Simulation summary

optB88-vdW//r2SCAN+rVV10 gives the reaction O-H* + Hf(NMe2)4 → O-Hf(NMe2)3* + HNMe2 (Hf(NMe2)4 = tetrakis(dimethylamido)hafnium) at a full inhibitor layer of pyrrole (bound by pyrrole + OH* → C4H4N* + H2O; 3.3 per nm²), less one molecule per cell, on a-HfO2 with an OH site density of 6.7 sites/nm² (A = 1.19 nm² per cell) (remark: not checked against measurements; one patch of a glass that a learned potential made) a reaction energy from the separated reactants to the adsorbed products of -2.58 eV and a ΔE_rxn (separated reactants → separated products) of -1.13 eV. CCSD(T)//ωB97X-D3(BJ) gives the vapor-phase elimination of atomic F from CoF(OH) to give Co(OH) (remark: not checked against measurements) a bond dissociation energy at 0 K of 5.49 eV. PBEsol (partly with r2SCAN force constants) + T-matrix and Boltzmann transport gives Cr at the In position in indium gallium zinc oxide (R3m) (ordered configuration, charge state 0, spin S = 3/2, n_def = 1 × 10²⁰ cm⁻³) (remark: the same calculation in r2SCAN missed its lab check; leaves out scattering by the defect's spin or reorientation; the real, disordered material conducts heat much less well) a mean defect-induced phonon scattering rate at 0.5 THz of 0.0075 ns⁻¹, a mean defect-induced phonon scattering rate at 1 THz of 0.12 ns⁻¹, a mean defect-induced phonon scattering rate at 1.5 THz of 0.69 ns⁻¹, a mean defect-induced phonon scattering rate at 2 THz of 1.7 ns⁻¹, a mean defect-induced phonon scattering rate at 3 THz of 15 ns⁻¹ and a mean defect-induced phonon scattering rate at 4 THz of 37 ns⁻¹. ωB97M-V//PBE0-D3(BJ) predicts that the gas-phase reaction SiBr4 + HF → SiFBr3 + HBr has a reaction enthalpy ΔHr at T = 298 K of -54.4 kJ/mol, a Gibbs energy change on reaction at 298 K and 1 bar of -59 kJ/mol, a Gibbs energy change on reaction at 500 K and 1 bar of -63 kJ/mol and a Gibbs energy change on reaction at 700 K and 1 bar of -67 kJ/mol.